Calculated properties

With RPBE//rev-vdW-DF2, we obtain for Si2H6* → SiH3SiH2* + H* on the Si-terminated CoSi2(111) surface with 1.8 PF3/nm² preadsorbed (1.12 nm² surface supercell) (remark: not checked against measurements; an adsorbed state may be short-lived) a reaction energy (each species adsorbed separately) of -0.66 eV.
With LAK + Landauer transport, we obtain for Sn at the Σ5 (310)[001] symmetric tilt grain boundary in fcc Ir (substituting for Ir, 1.07 solute atoms per nm²) (remark: the same calculation in r2SCAN missed its lab check on pure metals' clean boundaries; may not be converged) a specific resistance added to the clean boundary's of 0.018 fΩ m², a specific resistance of 0.838 fΩ m², a mean electron reflection probability of 62.8 % and a Landauer conductance per area of 0.7493 ×10¹⁵ S/m².
Calculations on the reaction Ni(EtCp)2* → Ni(EtCp)* + (EtCp)* on Al/Ni-terminated NiAl(110) precovered with 4.9 C2H5 per nm² (1.64 nm² cell) with rev-vdW-DF2 (remark: this method missed its lab check on clean surfaces' barriers; only an estimate, as no saddle converged) yield an activation barrier from the adsorbed reactant of 1.75 eV and an energy of the transition state relative to the gas-phase reactant of 0.92 eV.
Calculations on the reaction Al-O + H2S → Al-SH + H-O of one molecule with one Al-O bond in LaAlO3 (amorphous) (at one 1.78 Å bond picked as typical, with the attacked Al bonded to 4 O, and the leaving O to 2 Al and 2 La at angles of 95°, 100° and 135° to the bond, before the molecule comes) with r2SCAN+rVV10 (remark: a learned potential made the glass) yield a Bader charge of the attacked Al of 2.47 e and a Bader charge of the leaving O of -1.58 e.
Calculations on a single Mo adatom on the Al(111) surface whose outermost layer is one-quarter Zr with r2SCAN+rVV10 (remark: the adatom is metastable, as it's lower once it enters or rearranges the surface; functionals disagree on its spin; the added element's arrangement is assumed) yield a distance to the nearest Al atom (at its lowest site) of 2.62 Å, a height above the clean surface's outermost atom (at its lowest site) of 1.73 Å and a magnitude of its Hirshfeld spin moment (at its lowest site) of 3.74 μB.
Calculations on Co on La's site in hexagonal La2O3 in P-3m1 (charge -2, spin 1, about C1 symmetry, nucleus: Co with 3 O at 1.91 to 2.29 Å and 2 La at 3.08 to 3.10 Å, part of the defect and with the most spin) with PBEsol on HSE06 geometries (remark: transition-metal guests' couplings missed their lab check; the orbital term is left out, and may be large) yield an isotropic ⁵⁹Co hyperfine coupling a of -55.2 MHz and an axial ⁵⁹Co hyperfine coupling b (A∥ = a + 2b) of -37.2 MHz.
With r2SCAN, we obtain for a self-supporting film (orientation (01-12), thickness 0.63 nm) of Pt2Al3 in No. 164 (9-atomic-layer-thick film) a density of states at the Fermi level of 0.344 states/(eV atom).
With DD-r2SCAN, we obtain for Tc on Ge's site in rutile GeO2 in P42/mnm (in its lowest form at each charge) (remark: not checked against measurements) a relaxation volume (charge +1, Fermi level at the valence band top) of 4.7 Å³ and a relaxation volume (charge +1, Fermi level at the conduction band bottom) of 13.0 Å³.
With r2SCAN+rVV10, we obtain for a Cl atom (in Cl3Si; bonded to Si, and to Mg of the surface; Cl-Si 2.07 Å, Cl-surface Mg 2.68 Å) of the adsorbed product of the step Si2Cl6 → SiCl3* + SiCl3* (SiCl3 = trichlorosilyl) on pristine MgO (100) facet (at a coverage of 0.71/nm²) (remark: the product may have lower forms) a height above the adsorbate-free surface's top heavy atom of 2.7 Å.
With a collision-limit estimate on PBE0-D3(BJ), we obtain for the gas-phase reaction Y(Me-amd)3 → Y(Me-amd)2 + Me-amd (Me-amd: N,N'-dimethylacetamidinato) (remark: not checked against measurements) a log10 of an upper bound on the high-pressure rate constant in s⁻¹ (200 °C) of -29.9, a log10 of an upper bound on the high-pressure rate constant in s⁻¹ (300 °C) of -21.1 and a log10 of an upper bound on the high-pressure rate constant in s⁻¹ (400 °C) of -14.9.
With PBEsol, we obtain for the band of the O-H stretch of hydrogen-bonded OH bonded to Hf (mixed with the O-H stretch of weakly hydrogen-bonded OH bonded to Si; one mode per cell) at the reacting site after the step O-HfBr3* + H2O → O-HfBr2(OH)* + HBr (earlier: HfBr4 binds at O-H and loses Br as HBr) on α-cristobalite SiO2(101) with 4.9 single silanols per nm² (1.6 nm² cell) (remark: such values missed their lab check in r2SCAN+rVV10; the product may have lower forms) a harmonic wavenumber of 3389 cm-1.
With r2SCAN ΔSCF on r2SCAN+rVV10 geometries, we obtain for a Bi atom (bonded to 3 Cu of the surface) of reacted BiCl3 (split into Bi (on Cu) and 3 × Cl (on Cu)) on Cu(111) (clean surface) (at a coverage of 1.14/nm²) (remark: not checked against measurements; other products may be lower) a core-level Bi 4f7/2 binding-energy shift (relative to Bi bonded to 3 Cl in gaseous BiCl3, after adding the adsorbate-free surface's work function) of -5.63 eV, an initial-state part of the Bi 4f7/2 shift (relative to Bi bonded to 3 Cl in gaseous BiCl3, after adding the adsorbate-free surface's work function) of -2.00 eV and a final-state (screening) part of the Bi 4f7/2 shift (relative to Bi bonded to 3 Cl in gaseous BiCl3, after adding the adsorbate-free surface's work function) of -3.63 eV.
Calculations on a Ga atom (bonded to 4 O at 1.83 to 1.91 Å) in a-In–Ga–Zn–O with cation ratio In:Ga:Zn = 2:3:1 (non-defective cell, melt-quench realization 8) with LAK on r2SCAN geometries (remark: such values missed their lab check; a learned potential made the glass; the sign means little, as η is near 1) yield a quadrupole coupling C_Q of ⁷¹Ga of 16.2 MHz.
Calculations on N-vacancy defect near the interface between SiO2 and GaN(1-100) (distance from interface 1 into GaN = 1.7 Å, 4 bonds to Ga) with TASK (remark: one site in one model; a metastable level in HSE06; includes a wider rearrangement of the stack; the same calculation in HSE06 missed its lab check) yield a transition level above valence band of GaN (0/-1) of 2.72 eV.
Calculations on a Zn atom (neighbours O at 1.95, 2.02, 2.03 and 2.04 Å; nearest metal Zn at 3.08 Å; 2.2 Å from the defect) at an O vacancy (charge +2; the missing O was bonded to 2 In and 1 Zn; nearest metals Zn at 2.2 Å, In at 2.6 Å, In at 2.6 Å, Zn at 2.9 Å and In at 3.1 Å) in a-In–Ga–Zn–O with cation ratio In:Ga:Zn = 3:1:2 with r2SCAN (remark: such values missed their lab check; a learned potential made the glass) yield a quadrupole coupling C_Q of ⁶⁷Zn of 14.1 MHz and a field-gradient asymmetry η of 0.25.
Calculations on Pca2₁ HfO2 with 6.25% Lu on cation sites, compensated by vacancies on 1.56% of O sites (uniform switching through the tetragonal structure, (111) film, ε_biax = +2%, one quasirandom Hf30Lu2O63 cell) with r2SCAN (remark: the same calculation in r2SCAN+rVV10 missed its lab check; real films switch at far lower fields) yield an intrinsic coercive field from the path's steepest slope (forward) of 9.6 MV/cm and an intrinsic coercive field from the path's steepest slope (backward) of 10.5 MV/cm.
Calculations on an O atom (bonded to 2 In and 1 Ga; 3.49 Å from the defect) at an O vacancy (charge +2; the missing O was bonded to 3 In; nearest metals In at 2.2 Å, In at 2.3 Å, In at 2.4 Å, Ga at 3.6 Å and Ga at 3.8 Å) in amorphous In-Ga mixed oxide with a molar In-to-Ga ratio of 3:1 with r2SCAN (remark: such values missed their lab check; a learned potential made the glass; includes a lasting rearrangement of the glass) yield a quadrupole coupling C_Q of ¹⁷O of 4.08 MHz and a field-gradient asymmetry η of 0.32.
With r2SCAN on HSE06 geometries, we obtain for the (Y_Hf–C_O) defect complex in hafnium(IV) oxide (HfO2) in No. 29 (charge 0, spin 1/2, on the O site with 4 Hf at a mean 2.18 Å, about C1 symmetry, nucleus: Hf with 7 O at 1.99 to 2.26 Å, 4.54 Å from the atom with the most spin) (remark: the electron may be partly the host's own) a net spin on the atom (in its Voronoi cell) of 0.005 electrons.
Calculations on an O atom (bonded to 4 In at 2.05 to 2.23 Å) in amorphous In-Zn oxide (In:Zn = 2:1) (defect-free, quenched sample 5) with LAK on r2SCAN geometries (remark: such values missed their lab check; a learned potential made the glass) yield a quadrupole coupling C_Q of ¹⁷O of -1.78 MHz.
With r2SCAN on r2SCAN+rVV10 geometries, we obtain for a surface O atom (bonded to H and 3 Zn; level with the adsorbate-free surface's top heavy atom) beside reacted HCl (split into Cl (on Zn) and H (on O)) on clean wurtzite ZnO(10-10) (at a coverage of 0.75/nm²) (remark: other products may be lower) a Bader charge of O (ground state) of -1.28 e and a Bader charge of O (with the core hole, counting its charge) of -0.84 e.
Calculations on the reaction Ni(tmeda)Cl2(g) + 2 Al(C2H5)3(g) → Ni(s) + 2 Al(C2H5)2Cl(g) + tmeda(g) + C2H4(g) + C2H6(g) (tmeda: tetramethylethylenediamine) with optB88-vdW//rev-vdW-DF2 (remark: this method missed its lab check, putting depositions too far uphill) yield a reaction free energy with each gas at 1 bar (200 °C) of -3.13 eV, a reaction free energy with each gas at 1 bar (300 °C) of -3.43 eV and a reaction free energy with each gas at 1 bar (400 °C) of -3.73 eV.
With rev-vdW-DF2, we obtain for B absorbed interstitially just under the (10-11) surface of Ru (B areal density 1.5 nm⁻², energetically preferred site in the top 2.15 Å of the solid) (remark: a host atom moved far off its site) a vibrational frequency of B in the fixed host (lowest of three modes) of 312 cm⁻¹, a vibrational frequency of B in the fixed host (middle of three modes) of 363 cm⁻¹ and a vibrational frequency of B in the fixed host (highest of three modes) of 656 cm⁻¹.
With LAK on r2SCAN geometries, we obtain for an O atom (bonded to 3 Ga at 1.86 to 2.21 Å) in amorphous Ga-Zn mixed oxide with a molar Ga-to-Zn ratio of 2:1 (non-defective cell, melt-quench realization 4) (remark: such values missed their lab check; a learned potential made the glass) a quadrupole coupling C_Q of ¹⁷O of 6.14 MHz.
Calculations on the band of the Hf-Cl stretch of Cl bonded to Hf (one mode per cell) at the reacting site before the step O-HfCl3* + H2O → O-HfCl2(OH)* + HCl (earlier: HfCl4 binds at O-H and loses Cl as HCl) on hydroxylated monoclinic ZrO2(-111) (bridging OH density 4.5 nm⁻²) (1.3 nm² supercell) with r2SCAN+rVV10 (remark: such values missed their lab check in r2SCAN+rVV10; less sure, as it couples to atoms that were held) yield a harmonic wavenumber of 343 cm-1 and a harmonic wavenumber with D in place of H of 341 cm-1.
With HSE06, we obtain for an O vacancy near the interface of monoclinic ZrO2(001) on amorphous SiO2 (3.5 Å into the amorphous SiO2 from interface 2, at a site bonded to 2 Si, Fermi level at the VBM of monoclinic ZrO2, against O2 molecules) (remark: one site in one model; not checked against measurements) a formation energy (charge +1) of 3.88 eV and a formation energy (charge 0) of 5.01 eV.
With RPBE//r2SCAN+rVV10, we obtain for the reaction Si-H* + Mg(EtCp)2 → Si-Mg(EtCp)* + EtCpH (ligand exchange on a hydrogen-ended surface) on Si(100)-(2×1), with one H on each dimer atom (1.18 nm² cell) (remark: not checked against measurements) an adsorption energy before reaction (negative if bound) of 0.49 eV, a reaction energy (from the separated reactants to the separated products) of 0.50 eV, a reaction energy (from the separated reactants to the adsorbed products, before desorption) of 1.19 eV and a desorption energy of the gaseous product of -0.69 eV.
Calculations on an O atom (bonded to 1 In, 1 Ga and 1 Zn; 3.47 Å from the defect) at an O vacancy holding one H (charge -1; as H on metal; the missing O was bonded to 1 Ga and 2 Zn; nearest metals Zn at 1.4 Å, Ga at 1.8 Å, Zn at 2.0 Å, Zn at 3.4 Å and In at 3.6 Å) in a-In–Ga–Zn–O with cation ratio In:Ga:Zn = 1:1:4 with LAK on r2SCAN geometries (remark: such values missed their lab check; a learned potential made the glass; it may ionize in a larger cell; metals trap two of the electrons, and in HSE06 such forms are almost never as stable as charge +1) yield a quadrupole coupling C_Q of ¹⁷O of -3.09 MHz.
Calculations on Ag_Li in ferroelectric lithium metatantalate with HSE06 (remark: a further charge may be stable) yield a highest stable charge of 4 e and a lowest stable charge of 0.00 e.
Calculations on perovskite PbTiO3 ((111) film at +2% biaxial strain, space group Cm) with r2SCAN+rVV10 (remark: not checked against measurements) yield a computed band gap of 2.16 eV.
Calculations on an extra Ta atom in amorphous TaN (relaxed from the largest voids, mean over sites) with RPBE on r2SCAN geometries (remark: not checked against measurements; a learned potential made the glass; an estimate, as the glass settled further at some sites) yield a solution energy (against bulk Ta) of 0.62 eV.
With collision-limit rate theory on ωB97M-V//ωB97X-D3(BJ), we obtain for the exchange reaction HfH2F2(g) + BH3(g) → HfH3F(g) + BH2F(g) (remark: not checked against measurements; no saddle was found, and the real rate may be far lower; the pair may be trapped as a complex) a log10 of an upper bound on the reaction probability per collision (100 °C, high-pressure limit) of -12.6, a log10 of an upper bound on the reaction probability per collision (200 °C, high-pressure limit) of -9.9, a log10 of an upper bound on the reaction probability per collision (300 °C, high-pressure limit) of -8.1 and a log10 of an upper bound on the reaction probability per collision (400 °C, high-pressure limit) of -6.9.
With TASK, we obtain for interstitially incorporated C close to where the Al2O3 film meets the 4H-SiC(0001) substrate (1.1 Å into amorphous Al2O3 from interface 1 (Si face, (0001), of 4H-SiC), bonded to 1 Al + 2 O at charge +2 and to 3 Al + 1 O at charge -2) (remark: one site in one model; shallow levels aren't counted; includes a wider rearrangement of the stack; the defect moves or rebonds away from this site; its depth differs with its charge) a stable charge with the Fermi level at the VBM of 4H-SiC of 2 e and a stable charge with the Fermi level at the CBM of 4H-SiC of -2 e.